Simulation summary

Compound & Symmetry & Case & Functional & Remark & Result \\
\hline
zinc-blende InP & F-43m & S on P's site next to a vacancy of In, charge 0, spin 1, about Cs symmetry, nucleus: In with 4 P at 2.54 to 2.56 Å, 2.55 Å from the atom with the most spin, mean of 2 alike & PBEsol on HSE06 geometries & the ground state is unsure & local spin population from Voronoi analysis 0.006 electrons \\
monoclinic hafnium oxide & #14 & Ca substitutional on Hf neighboring a F substitutional on O, charge 0, spin 1/2, on the O site with 3 Hf at a mean 2.08 Å, about C1 symmetry, nucleus: Hf with 7 O at 2.02 to 2.34 Å, 2.04 Å from the atom with the most spin & DD-PBE0 on HSE06 geometries & this charge is never the stable one & local spin population from Voronoi analysis -0.015 electrons \\
wurtzite AlN & P63mc & Zr on Al's site next to interstitial H, charge -1, spin 1/2, about Cs symmetry, nucleus: Zr with 1 H at 1.85 Å and 5 N at 2.09 to 2.81 Å, part of the defect and with the most spin & PBEsol on HSE06 geometries & - & local spin population from Voronoi analysis 0.429 electrons \\
4H-SiC & P63mc & P on C's site next to Ti on Si's site, 4H polytype, charge 0, spin 1/2, on the quasi-cubic site of C and the quasi-cubic site of Si, about Cs symmetry, nucleus: Ti with 4 C at 1.97 to 2.40 Å, 1 P at 2.36 Å and 1 Si at 2.63 Å, part of the defect and with the most spin & PBEsol on HSE06 geometries & not fully relaxed & local spin population from Voronoi analysis 0.535 electrons \\
diamond cubic silicon & - & Ga substitutional neighboring a Te substitutional, charge 0, spin 1/2, about C3v symmetry, nucleus: Ga with 3 Si at 2.37 Å and 1 Te at 2.72 Å, part of the defect, 4.32 Å from the atom with the most spin & DFT-HSE06 & the cell is far too small for this state; sensitive to the k-mesh & local spin population from Voronoi analysis 0.016 electrons; N$_{s}$↑ − N$_{s}$↓ in the atom's PAW sphere 0.001 electrons; N$_{p}$↑ − N$_{p}$↓ in the atom's PAW sphere 0.008 electrons \\
cubic gallium phosphide & - & Ti substitutional on Ga, charge -1, spin 1, about Td symmetry, nucleus: Ti with 4 P at 2.45 Å, part of the defect and with the most spin & DFT-HSE06 & - & local spin population from Voronoi analysis 1.635 electrons; N$_{s}$↑ − N$_{s}$↓ in the atom's PAW sphere 0.014 electrons; N$_{p}$↑ − N$_{p}$↓ in the atom's PAW sphere 0.012 electrons; d-projected spin magnetization within the atom's PAW sphere 1.370 electrons \\
rutile SnO2 & P42/mnm & Pd on Sn's site, charge +1, spin 1/2, about C2v symmetry, nucleus: Sn with 6 O at 2.02 to 2.27 Å, 2.27 Å from the atom with the most spin, mean of 2 alike & DFT-HSE06 & - & local spin population from Voronoi analysis -0.005 electrons; N$_{s}$↑ − N$_{s}$↓ in the atom's PAW sphere -0.002 electrons; N$_{p}$↑ − N$_{p}$↓ in the atom's PAW sphere -0.004 electrons; d-projected spin magnetization within the atom's PAW sphere -0.002 electrons \\
HfSiO4 & I41/amd & Fe on Hf's site, charge -2, spin 2, about D2d symmetry, nucleus: Fe with 8 O at 2.16 to 2.39 Å, part of the defect and with the most spin & DD-PBE0 on HSE06 geometries & - & local spin population from Voronoi analysis 3.775 electrons \\